PBEsol gives a sheet of MoS2 (+1.6% uniaxial strain in its plane, at right angles to a shortest lattice vector, other dimensions held) a conduction band minimum below the vacuum level of 4.26 eV. MACE-MPA-0 (machine-learned potential) predicts that Nb2TaMoP4 (P-6m2) has a mean atomic volume of 15.2 Å³ per atom. PET-MAD-S 1.6 (machine-learned potential) gives GaInAsBi (R3m) a mean atomic volume of 30.1 Å³ per atom. PBEsol gives zinc-blende GaSb (F-43m) (+0.8% uniaxial strain along [001]) a strain energy of 0.292 meV per atom and an axial stress under uniaxial loading (tensile positive) of 0.460 GPa.